{"compound": "MgHfSi2O7", "space_group": "No. 5", "system": "-1.2% equibiaxial strain in (010)", "method": "HSE06@PBE", "calculated smallest direct gap [eV]": 6.577}
{"compound": "ordered In0.5Ga0.5Se", "system": "freestanding sheet, with the lattice vectors of InGaS2", "method": "HSE06@PBE", "calculated smallest direct gap [eV]": 2.603}
{"compound": "Li8GeO6", "space_group": "No. 185", "system": "uniaxial strain ∥ [1-100]: +1.5%", "method": "DFT-LDA", "calculated smallest direct gap [eV]": 3.827}
{"compound": "CdZnS2", "space_group": "P63mc", "system": "+2% biaxial strain in the (10-10) plane", "method": "WC", "calculated smallest direct gap [eV]": 1.076}
{"compound": "BaSrZr2O6", "space_group": "P4/mmm", "method": "revPBE", "calculated smallest direct gap [eV]": 3.609}
{"compound": "HfPtSi", "space_group": "F-43m", "method": "GGA-PBEsol", "calculated smallest direct gap [eV]": 2.099}
{"compound": "wurtzite AlN", "system": "-2% equibiaxial strain in (0001)", "method": "GW (G₀W₀@LDA)", "calculated smallest direct gap [eV]": 6.052, "measured": "unstrained AlN (adamantine, P63mc): band gap = 6.2 eV (300 K)"}
{"compound": "MgCdZnO3", "space_group": "No. 156", "system": "+1% equibiaxial strain in (0001)", "method": "HSE", "calculated smallest direct gap [eV]": 1.323}
{"compound": "2H-GaAs", "method": "B3LYP", "calculated smallest direct gap [eV]": 1.660, "measured": "GaAs (sphalerite, F-43m): band gap = 1.42 eV (298 K)"}
{"compound": "hexagonal GaN", "system": "+5.4% shear, axes [0001] and [11-20]", "method": "GW (G₀W₀@PBE)", "calculated smallest direct gap [eV]": 2.595, "measured": "unstrained GaN (wurtzite, P63mc): band gap = 3.42 eV (300 K)"}
{"compound": "ordered Ge0.25Si0.75O2", "space_group": "No. 5", "system": "uniaxial strain ∥ [010]: -1%", "method": "GLLB-SC", "calculated smallest direct gap [eV]": 8.303}
{"compound": "MgZn5Se3Te3", "space_group": "No. 156", "method": "PBE+D3(BJ)", "calculated smallest direct gap [eV]": 0.657}
{"compound": "ZnSn3O4", "space_group": "No. 107", "system": "uniaxial strain ∥ [001]: -2%", "method": "HSEsol", "calculated smallest direct gap [eV]": 2.412}
{"compound": "PbAs2O6", "space_group": "P-31m", "method": "RPBE", "calculated smallest direct gap [eV]": 2.449}
{"compound": "Pb3Ge2Te5", "space_group": "No. 166", "system": "-2% equibiaxial strain in (10-10)", "method": "GGA-PBEsol", "calculated smallest direct gap [eV]": 0.376}
{"compound": "ZrSi3O8", "space_group": "Fmm2", "method": "GGA-PBE", "calculated smallest direct gap [eV]": 4.879}